* ZnWN2 (space group P63/mmc), (0001) facet: r2SCAN (remark: may be polar) E_surf 1.86 J m⁻²
* Ba2YCu4O8 (space group Cmmm), (061) facet: r2SCAN E_surf 0.90 J m⁻²
* NiHfF7 (space group P21): r²SCAN+rVV10 heat of formation -3.11 eV/atom
* Cu5ZnRuV6O23 (space group P21): r²SCAN+U+rVV10 site magnetic moment (max.) 1.91 μ_B, saturation magnetisation μ_0M_s 0.00 T, FM stabilisation energy against the most favourable competing order -4 meV per magnetic atom
* Ac3InO (space group Pm-3m): revTPSS crystallographic density Dx 9.28 g/cm³, electronic density of states at the Fermi level N(EF) 0.56 per eV per atom
* ThZr2 (space group P6/mmm): r²SCAN+rVV10 calculated E_gap 0.00 eV
* AlVO3 (space group R3c): r2SCAN heat of formation -2.92 eV/atom
* Pd3CuAs8 (space group R-3), compare: mixture: RPBE RPBE equilibrium volume 18.98 Å³/atom, E_form (GGA-RPBE) -0.131 eV/atom